| compound | space group | case | theory | remark | substitution energy [eV] |
|---|---|---|---|---|---|
| Ti3AgCu4 | Pmm2, orthorhombic | Au on the Ag site (Au_Ag), 1/4 substitution | DFT (PBEsol) | - | -0.7 |
| Au2CuIn2Sn | P-4m2, tetragonal | Zn on the Cu site (Zn_Cu), 1/4 substitution | HSE06 hybrid DFT | - | -0.6 |
| TaSnSSe3 | P3m1 | I substituting for S, 1 in 4 | r²SCAN+D3(BJ) | - | -0.1 |
| Sn6Ge5Si | P3m1, trigonal | Al on the Ge site (Al_Ge) (site 2 of 5), 1/15 substitution | SCAN | doubtful: it includes the strain energy of another functional's geometry | -0.5 |
| RbK3Cu2As2 | Pm, monoclinic | Zn on the Cu site (Zn_Cu), 1/8 substitution | r²SCAN+D3(BJ) | doubtful | 0.4 |
| BaCuSi2P3 | P2_1/m, monoclinic | Na on the Ba site (Na_Ba), 1/6 substitution | DFT (PBEsol) | doubtful | 2.5 |
| Ca2MnSbO6 | P2_1/m, monoclinic | Cd on the Mn site (Cd_Mn), 1/4 substitution | DFT (PBEsol) | not the ground state | 1.6 |
| Au2Cu3Zn3 | Pmmm | Cd substituting for Cu (next to 4 Au, 4 Cu and 4 Zn), 1 in 12 | SevenNet-0 (machine-learned potential) | - | 0.2 |
| Mg9InSn2 | P4/mmm, tetragonal | Pb on the In site (Pb_In), 1/4 substitution | r2SCAN meta-GGA | - | 0.1 |
| Cu3Au-type Pd3Sn | - | Y on the Sn site (Y_Sn), 1/8 substitution | r2SCAN meta-GGA | - | -1.4 |
| CrPt4 | C2/m, monoclinic | Au on the Pt site (Au_Pt) (site 1 of 2), 1/24 substitution | PET-OMat-S (machine-learned potential) | - | 0.4 |
| delafossite CuInO2 | R-3m | Ti substituting for Cu, 1 in 7 | DFT (PBEsol) | - | -0.6 |
| w-boron nitride | P6_3mc, hexagonal | Cl on the N site (Cl_N), 1/36 substitution | r2SCAN meta-GGA | - | 13.7 |
| brownmillerite dicalcium aluminate | - | Pd on the Ca site (Pd_Ca), 1/8 substitution | DFT-LDA | doubtful: it includes the strain energy of another functional's geometry | 7.8 |
| YRh7 | Fm-3m, cubic | Ru on the Rh site (Ru_Rh) (next to 12 Rh), 1/28 substitution | DFT (PBEsol) | - | 0.1 |
| Pd4GeSi3 | Pm, monoclinic | Zn on the Si site (Zn_Si) (site 3 of 3), 1/12 substitution | PET-OMat-S (machine-learned potential) | - | -0.2 |
| KNbO3 | Amm2 | Sn substituting for Nb, 1 in 8 | DFT (PBEsol) | - | 5.7 |
| Ta2NbCN2 | P3m1, trigonal | B on the N site (B_N) (next to 6 Ta), 1/8 substitution | r²SCAN+rVV10 | doubtful: it includes the strain energy of another functional's geometry | 3.9 |
| Mg4AuSn | R-3m | Zn substituting for Mg (10-fold site), 1 in 16 | DFT (PBEsol) | - | 0.5 |
| KFeFCl2 | P4/mmm, tetragonal | O on the F site (O_F), 1/6 substitution | r2SCAN meta-GGA | - | 1.6 |
| Bi4Ta2O11 | P-1, triclinic | Hf on the Ta site (Hf_Ta) (site 1 of 2), 1/4 substitution | DFT (PBEsol) | doubtful: the cell isn't fully relaxed | 0.4 |
| PtPd9Sn2 | P4/mmm | In substituting for Sn, 1 in 4 | DFT (PBEsol) | - | 0.2 |
| Ag5Bi2O6 | P-31m, trigonal | Mn on the Ag site (Mn_Ag) (3-fold site), 1/15 substitution | vdW-DF2 | doubtful: it includes the strain energy of another functional's geometry | -3.5 |
| FeCo6P4 | P-6m2 | Pt substituting for Co (4-fold site), 1 in 18 | DFT (PBEsol) | not the ground state | 0.9 |
| Hf2Zr3C5 | C2/m, monoclinic | B on the C site (B_C) (next to 4 Hf and 2 Zr), 1/15 substitution | HSE06 hybrid DFT | - | 1.4 |
| Pt2S2SeTe | Cm, monoclinic | Cr on the Pt site (Cr_Pt) (next to 1 S, 2 Se and 3 Te), 1/12 substitution | DFT-LDA | doubtful: it includes the strain energy of another functional's geometry | 0.1 |
| FeSi-type TcSi | - | Pb on the Si site (Pb_Si), 1/16 substitution | PET-OMAD-S (machine-learned potential) | - | 3.8 |
| CuAlSTe | I2_12_12_1, orthorhombic | N on the S site (N_S), 1/8 substitution | DFT (PBEsol) | - | 1.4 |
| W5Mo | P4/mmm, tetragonal | vanadium on the W site (site 3 of 3), 1/20 substitution | DFT (PBEsol) | - | -0.4 |
| CaB4O7 | Pmn21 | Sb substituting for Ca, 1 in 4 | PBEsol+D3 | doubtful: it includes the strain energy of another functional's geometry | 7.8 |
| K2OsO2Cl4 | I4/mmm, tetragonal | Te on the Cl site (Te_Cl), 1/16 substitution | DFT (PBEsol) | - | 2.4 |
| Ga6AlSb7 | Imm2, orthorhombic | Ge on the Ga site (Ge_Ga) (site 2 of 3), 1/12 substitution | DFT (PBEsol) | doubtful | 0.9 |